Task: estimate the DFT-r2SCAN result for the 12 O atoms (those within 4 Å of the defect) at an O vacancy (charge +2; the missing O was bonded to 1 In and 2 Ga; nearest metals In at 1.8 Å, Ga at 2.2 Å, Ga at 2.5 Å, In at 3.2 Å and Ga at 3.5 Å) in amorphous mixed oxide of indium, gallium and zinc in the atomic proportions 1:4:1 (remark: not checked against measurements; a learned potential made the glass; includes a lasting rearrangement of the glass; without the cell's charged background, about 0.2 eV higher per unit of positive charge).
Answer: mean O 1s ΔBE (initial state, same atoms, defective minus defect-free) 0.20 eV